DFT results

crystal  space group  case  method  remark  calculated smallest direct gap [eV]
Ge₄S₂SeTe  Cm  at 1 gigapascals  PBEsol  doubtful: the gap is so narrow that the bands may be crossed or inverted  0.123